DFT results

cubic BAs(110)/rhombohedral B(011̄2) interface by r2SCAN+rVV10 => work of separation 2.46 J/m², shortest distance across 1.74 Å, interface dipole 0.0484 eV